First-principles data

| formula | method | remark | σ[E(OH + 2 adjacent trapped e⁻) − E(hydride)] across sites for q = -1 [eV] |
|---|---|---|---|
| H_i in a-In-Sn-O (In:Sn = 5:1) | HSE06 | a learned potential made the glass; not checked against measurements; some of its traps are shallow in r2SCAN, and may ionise in a larger cell | 0.48 |